First-principles data

Task: estimate the r2SCAN meta-GGA result for KAlICl3 (Pnma).
Answer: calculated direct gap E_g^dir 4.98 eV